HgKNaO2 (space group P4/nmm), ion: Na, by: vacancy; the learned potential PET-MAD (on structures that it relaxed and DFT didn't); activation energy for Na vacancy hopping (machine-learned force field) 0.36 eV
F7Ga2Na (space group Imma), ion: Na, by: vacancy; the learned potential PET-MAD (on structures that it relaxed and DFT didn't); activation energy for Na vacancy hopping (machine-learned force field) 0.19 eV; E_m(V_Na) for 3D percolation (MLIP) 0.60 eV